At the r2SCAN level, Mn incorporated on the Mg sublattice in Sc$_3$MgS in Pm$\bar{3}$m (substituted fraction x = 1/8) (remark: doubtful) shows a density of states within about 0.4 eV of the Fermi level of 0.720 states/eV per atom.